Simulation summary

At the HSE06 level, B on Ga's site next to Fe on Ga's site in wurtzite GaN [P63mc] (charge +1, spin 3, about C1 symmetry, nucleus: Fe with 4 N at 1.94 to 2.06 Å, part of the defect and with the most spin) (remark: transition-metal guests' couplings missed their lab check; a state with opposed spins is lower; not HSE06's ground state; the orbital term is left out, and may be large) shows an isotropic component of the ⁵⁷Fe A tensor of -12.8 MHz and an axial component T of the ⁵⁷Fe hyperfine tensor (A∥ = a_iso + 2T) of -0.15 MHz.